{"formula": "oxygen vacancy in low-density amorphous InGaZnO₄ (4.75 g/cm³)", "case": "mean over 4 sites with 3 In around the O site", "xc": "DFT-HSE06", "remark": "a learned potential made the glass; not checked against measurements; the RPA puts such levels lower in energy", "(+2/0) charge transition level below the conduction band minimum, after any downhill hop in each charge state [eV]": 0.35, "ε(+2/0) referenced downward from E_CBM, both charge states constrained to one site [eV]": 0.61}